LAK on r2SCAN geometries predicts that the metal with the most spin at interstitial H (charge 0; with a neutral H atom or a hole on O) in non-crystalline InGaZnO4 formed by cooling at 3 kelvin per picosecond (remark: a learned potential made the glass; the isotropic part lacks core polarization; such forms are almost never the stable ones; some sites ionize in HSE06) has an isotropic ⁶⁷Zn hyperfine coupling (mean over 12 sites where that is Zn) of -49.0 MHz, an isotropic ⁶⁷Zn hyperfine coupling (lowest of 12 sites where that is Zn) of -68.0 MHz, an isotropic ⁶⁷Zn hyperfine coupling (highest of 12 sites where that is Zn) of -17.0 MHz and a scatter (1σ) of the isotropic ⁶⁷Zn hyperfine coupling (over 12 sites where that is Zn) of 15 MHz.